Computed values

Formula; Space group; Theory; Result
BaAg₂SiSe₂S₂; Fmm2, No. 42; r2SCAN+rVV10; "conduction-band effective mass along b 0.19 mₑ; me*[100] 0.20 mₑ; me* along c 0.31 mₑ"
FrTaSiS₅; P-1, No. 2; r2SCAN+rVV10; "electron effective mass along a direction 5° from [100] 0.23 mₑ; effective mass of electrons at an angle of 22° to the crystallographic b axis 1.1 mₑ"
ZnIn₃AsSe₄; P1, No. 1; r2SCAN+rVV10; "effective electron mass at 5° to the [1−10] direction 0.12 mₑ; effective electron mass m*e (⊥ to that direction) 0.13 mₑ"
Na₆Si₂S₇; C2/c, No. 15; DFT-r2SCAN; "me* (21° from a*) 0.38 mₑ; effective electron mass m*e (⊥ to that direction) 0.37 mₑ"
SmDy₃S₆; P2₁/m, No. 11; DFT-r2SCAN; "conduction-band effective mass along b 0.42 mₑ; electron mass 3° off the ab-plane normal 0.93 mₑ; electron effective mass along a direction 3° from [100] 1.8 mₑ"
C₇H₁₅BrN₂O; P2₁, No. 4; r2SCAN+rVV10; "me* (11° from a*) 2.3 mₑ; effective mass of electrons at an angle of 11° to the crystallographic c axis 3.0 mₑ; conduction-band effective mass along b 4.3 mₑ"
K₃BaI₄; P6₃/mmc, No. 194; r2SCAN+rVV10; "electron effective mass in the ab plane 0.47 mₑ; me* along c 0.55 mₑ"
Eu₃V₂O₈; C2, No. 5; DFT-r2SCAN; "electron mass 14° off the ab-plane normal 3.2 mₑ; conduction-band effective mass along b 4.3 mₑ; electron effective mass along a direction 14° from [100] 4.4 mₑ"